DFT results

HSE06 run on AsBeRb in C2/m finished: computed bandgap = 2.12 eV